A neutral O vacancy defect (VO) (3-fold site) in LiMnPO4 (Cmcm) (28-atom cell, from the pure elements) was studied in hybrid DFT (HSE06) (remark: not the ground state; doubtful: it includes the strain energy of another functional's geometry), where its formation energy equals 4.79 eV.
RuRh3 (I4/mmm) was studied in WC (remark: doubtful: it includes the strain energy of another functional's geometry), where its formation energy equals 0.03 eV/atom.
Within vdW-DF-C09, the (001) surface of Ca3InN3 (Cmcm) (12.5 Å film) is found to have an ionization energy of 3.23 eV.
The (100) surface of Cs2SbOF5 (I4mm) (12.6 Å film) was studied in HISS, where its electron affinity equals 1.86 eV.
Within DFT (PBEsol), a neutral Cu vacancy (14-fold site) in Ti4TaRu3Cu2 (Cm) (30-atom cell) is found to have a density of states within about 0.4 eV of the Fermi level of 0.717 states/eV per atom.
Within hybrid DFT (HSE06), V4Ni5 (I4/mmm) is found to have a density of states within about 0.4 eV of the Fermi level of 0.733 states/eV per atom.
Within r²SCAN+rVV10, an ultrathin sheet of La2PbI2 (P-3m1) (2 layers) is found to have a hole mass (harmonic mean over directions) of 0.551 m_e.
CeCoSb2 (P4/nmm) was studied in DFT (r2SCAN), where its density of states within about 0.2 eV of the Fermi level equals 1.200 states/eV per atom, its spin polarisation near the Fermi level equals 43.49 % and its largest spin moment on one atom equals 1.339 μB.
As replacing N (AsN) in WC-type TaN (1 in 18) was studied in DFT (r2SCAN), where its density of states within about 0.4 eV of the Fermi level equals 0.044 states/eV per atom.
The (10-10) surface of SrAgCu2Sb2 (P-3m1) (15.2 Å film) was studied in DFT (r2SCAN), where its work function equals 4.45 eV.
Within DFT (PBEsol), pyrochlore Sc2Si2O7 (Fd-3m) is found to have a median energy of the optical transitions of 8.906 eV.
Mg replacing Ta (MgTa) (site 1 of 2) in 4Hb-TaS2 (1 in 12) was studied in rVV10, where its density of states within about 0.4 eV of the Fermi level equals 0.471 states/eV per atom.